crystal  method  valence offset (film less substrate) [eV]  conduction offset (film less substrate) [eV]
orthorhombic Al$_{4}$CO$_{4}$(110) on top of zinc-blende BN(111)B  r2SCAN+rVV10 with HSE06 band edges  -2.09  -2.67
orthorhombic In$_{4}$Te$_{3}$(010) on top of orthorhombic CaB$_{2}$O$_{4}$(101)  r2SCAN+rVV10 with HSE06 band edges  4.35  -2.40
rhombohedral BaNiF$_{6}$(10$\bar{1}$0) on top of tetragonal Zr$_{3}$GeO$_{8}$(001)  r2SCAN+rVV10 with HSE06 band edges  -2.38  -4.12
monoclinic Cu$_{2}$SiS$_{3}$(010) on top of TiO$_{2}$(101) [I4$_{1}$/amd]  r2SCAN+rVV10 with HSE06 band edges  2.70  1.61